Computed values

Formula & Space group & System & Theory & Remark & Result \\
\hline
YCuMgTe$_3$ & No. 11 & - & HSE06 + SOC & - & intrinsic carrier concentration at 600 K 5.9e+15 per cm³; intrinsic carrier concentration at 900 K 2.1e+17 per cm³ \\
Zn$_2$VO$_3$(PO$_4$) & No. 8 & - & r²SCAN & - & low-frequency dielectric constant 15 \\
HfVSi & P4/nmm & - & PBEsol + SOC & - & ħω_p,a 4.0 eV; plasma energy along the c axis 2.7 eV \\
Y$_3$AuO$_6$ & No. 2 & mobile electrons & r²SCAN + SOC & - & maximum power factor per unit relaxation time (PF/τ) at 300 K 8.6 ×10¹⁰ W/(m K² s); maximum power factor per unit relaxation time (PF/τ) at 600 K 17 ×10¹⁰ W/(m K² s); maximum power factor per unit relaxation time (PF/τ) at 900 K 21 ×10¹⁰ W/(m K² s) \\
Sr$_2$CaS$_3$ & No. 164 & holes & r²SCAN + SOC & - & S (900 K, doping 1e+18 cm⁻³) 716 μV/K; S (900 K, doping 1e+19 cm⁻³) 518 μV/K; S (900 K, doping 1e+20 cm⁻³) 323 μV/K; S (900 K, doping 1e+21 cm⁻³) 150 μV/K \\
Ag$_2$CuPtO$_4$ & No. 10 & - & r²SCAN & - & magnetization M 0.0 μ_B/atom \\
Sr$_2$Cu$_2$HfS$_5$ & No. 12 & - & r²SCAN & - & Sr RMS displacement per axis at 298 K 0.115 Å; Cu RMS displacement per axis at 298 K 0.115 Å; Hf RMS displacement per axis at 298 K 0.090 Å; S RMS displacement per axis at 298 K 0.092 Å \\
DyCd$_2$ & No. 191 & - & r²SCAN & - & high-energy cut-off of the phonon spectrum 20 meV \\
Ag$_7$CuF$_{12}$ & No. 148 & - & r²SCAN & has imaginary modes & minimum phonon frequency (negative if imaginary) -22 1/cm \\
Tl$_6$SeI$_4$ & No. 128 & - & HSE06 & - & electronic dielectric constant 6.86; optical index n 2.62; birefringence δ 0.105; normal-incidence reflectance below the band gap 0.200; high-frequency polarizability α$_∞$ 63.7 Å³ per formula unit \\
Rb3ZnH5 & I4/mcm & - & r²SCAN & without LO-TO splitting & highest Γ-point phonon frequency 1541 1/cm \\
Mn2WSe4 & P1 & at 300 K & r²SCAN & - & κ$_L$ 2.9 W/(m K); isotope-pure lattice thermal conductivity (LTC) 2.9 W/(m K); κ$_L$ at 100 nm grain size 1.7 W/(m K); thermal diffusivity of the lattice 1.6 mm²/s; constant-volume volumetric heat capacity ρc_v 1.78 MJ/(m³ K); anharmonic linewidth/frequency (heat-capacity-weighted, %) 1.6 \\